{"formula": "B2S3", "sg": "Cmc2_1, #36", "case": "under uniaxial strain of +1% in the [100] direction", "xc": "DFT-PBEsol", "ΔE vs. the undeformed cell [meV/atom]": 0.699, "uniaxial tensile stress (negative in compression) [GPa]": 1.595}
{"formula": "ordered Sn0.4Ge0.6S0.4Se0.6", "sg": "R3m, #160", "case": "under uniaxial strain of -1.5% in the [0001] direction", "xc": "r2SCAN+rVV10", "ΔE vs. the undeformed cell [meV/atom]": 0.392, "uniaxial tensile stress (negative in compression) [GPa]": -0.368}
{"formula": "Cu2HgGeS2Te2", "sg": "C2", "case": "+1% biaxial strain in the (010) plane", "xc": "PET-OMat-S (machine-learned potential)", "ΔE vs. the undeformed cell [meV/atom]": 0.936, "mean biaxial stress (tension positive) [GPa]": 0.591}
{"formula": "MgCd3Zn2Se6", "sg": "P3m1, #156", "case": "(11-20) plane strained biaxially by +2.4%", "xc": "PET-OMat-S (machine-learned potential)", "ΔE vs. the undeformed cell [meV/atom]": 7.420, "mean biaxial stress (tension positive) [GPa]": 1.808}
{"formula": "orthorhombic LaInO3", "case": "under uniaxial strain of -2.25% in the [100] direction", "xc": "AM05", "ΔE vs. the undeformed cell [meV/atom]": 3.512, "uniaxial tensile stress (negative in compression) [GPa]": -3.396}
{"formula": "Hg4SiGe3Te4", "sg": "P3m1", "case": "-1.5% biaxial strain in the (0001) plane", "xc": "DFT-HSE06", "remark": "doubtful", "ΔE vs. the undeformed cell [meV/atom]": 1.539}
{"formula": "Rb2HfIBr5", "sg": "I4mm, #107", "case": "under +1.5% shear between [110] and [001]", "xc": "DFT-PBEsol", "ΔE vs. the undeformed cell [meV/atom]": 0.191, "shear stress τ [GPa]": 0.118}
{"formula": "Ca3SeC3", "sg": "Cmmm, #65", "case": "+1.5% [010] uniaxial strain, lateral dimensions fixed", "xc": "DFT-r2SCAN", "ΔE vs. the undeformed cell [meV/atom]": 2.434, "uniaxial tensile stress (negative in compression) [GPa]": 2.433}
{"formula": "ZrIr2Zn", "sg": "P4/mmm, #123", "case": "(110) plane strained biaxially by -0.75%", "xc": "PET-OMat-S (machine-learned potential)", "ΔE vs. the undeformed cell [meV/atom]": 2.205, "mean biaxial stress (tension positive) [GPa]": -2.971}
{"formula": "ordered Mg0.2Zn0.8Se0.6Te0.4", "sg": "R3m, #160", "case": "(0001) plane strained biaxially by +1%", "xc": "DFT (LDA)", "ΔE vs. the undeformed cell [meV/atom]": 1.752, "mean biaxial stress (tension positive) [GPa]": 1.105}
{"formula": "MnCo2Sn", "sg": "Fm-3m", "case": "+3.38% shear strain between [110] and [001]", "xc": "PET-OMat-S (machine-learned potential)", "ΔE vs. the undeformed cell [meV/atom]": 5.318, "shear stress τ [GPa]": 3.745}
{"formula": "InGaS2Se", "sg": "Cmc2_1, #36", "case": "under uniaxial strain of -0.75% in the [010] direction", "xc": "rVV10", "ΔE vs. the undeformed cell [meV/atom]": 0.161, "uniaxial tensile stress (negative in compression) [GPa]": -0.289}
{"formula": "ZnTe", "case": "(001) plane strained biaxially by -0.5%", "xc": "bond-order (force field)", "ΔE vs. the undeformed cell [meV/atom]": 0.292, "mean biaxial stress (tension positive) [GPa]": -0.344}
{"formula": "MgCdZnO3", "sg": "P-3m1, #164", "case": "under uniaxial strain of -1% in the [0001] direction", "xc": "DFT-r2SCAN", "ΔE vs. the undeformed cell [meV/atom]": 0.810, "uniaxial tensile stress (negative in compression) [GPa]": -2.420}
{"formula": "montroydite (HgO)", "sg": "Pnma", "case": "+1.12% shear strain between [100] and [001]", "xc": "HSE06+D3", "ΔE vs. the undeformed cell [meV/atom]": 0.045, "shear stress τ [GPa]": 0.078}
{"formula": "BaAg2SnS2Se2", "sg": "C2", "case": "-2% biaxial strain in the (001) plane", "xc": "TM", "ΔE vs. the undeformed cell [meV/atom]": 3.381, "mean biaxial stress (tension positive) [GPa]": -1.021}